ordered Zr0.75Ti0.25Se2 (space group R-3m), In_Zr, 1 in every 6 substituted by rVV10 -> substitution energy E_sub 3.55 eV
Ru3V2 (space group I4/mmm), Ti_V, 1 in every 10 substituted by r²SCAN+rVV10 -> substitution energy E_sub -0.76 eV
BaAuZn2Ge (space group I4mm), Ag substituting for Au, 1 in 5 by PBEsol+D3(BJ) (remark: doubtful: it includes the strain energy of another functional's geometry) -> substitution energy E_sub 0.79 eV
RuAsO4 (space group I4_1md), N_O (next to 2 As and 1 Ru), 1 in every 16 substituted by PBEsol -> substitution energy E_sub 2.49 eV
CrNi5 (space group P-62m), Mn substituting for Ni (next to 3 Cr and 9 Ni), 1 in 30 by r²SCAN+rVV10 (remark: doubtful: it includes the strain energy of another functional's geometry) -> substitution energy E_sub -0.05 eV
wurtzite CdTe (space group P6_3mc), Ge_Te, 1 in every 18 substituted by r²SCAN -> substitution energy E_sub 3.34 eV
alpha-MoB2 (space group P6/mmm), K_Mo, 1 in every 8 substituted by r²SCAN -> substitution energy E_sub 3.93 eV
SnZrS3Se (space group C2/m), Pb_Sn (next to 4 S and 2 Se), 1 in every 4 substituted by HSE06 (remark: doubtful: it includes the strain energy of another functional's geometry) -> substitution energy E_sub 1.40 eV
HfZr2SSe5 (space group P3m1), Cl substituting for Se (site 3 of 5), 1 in 20 by SevenNet-l3i5 (machine-learned potential) (remark: doubtful: it includes the strain energy of another functional's geometry) -> substitution energy E_sub -0.59 eV
In2ScNaCl6 (space group R3), Cd_In (site 2 of 2), 1 in every 8 substituted by MACE-MPA-0 (machine-learned potential) -> substitution energy E_sub 1.05 eV
Cu3SbS4 (space group Pmn21), I substituting for S (site 3 of 3), 1 in 16 by r²SCAN -> substitution energy E_sub 0.76 eV
YBaBSe4 (space group P2_1/m), La_Ba, 1 in every 8 substituted by HSE06 -> substitution energy E_sub 1.43 eV
CuKH2 (space group I-42d), Mg_Cu, 1 in every 8 substituted by r²SCAN -> substitution energy E_sub 1.48 eV
Y8GeAs4S3 (space group R-3m), Sn_As (site 2 of 2), 1 in every 8 substituted by PBEsol -> substitution energy E_sub 2.27 eV
Heusler AlCu2Ti, Re_Ti, 1 in every 8 substituted by PET-OMAD-S (machine-learned potential) -> substitution energy E_sub 2.49 eV
TaWS4 (space group R3m), P substituting for S (site 4 of 4), 1 in 16 by mBEEF (remark: doubtful: it includes the strain energy of another functional's geometry) -> substitution energy E_sub 2.16 eV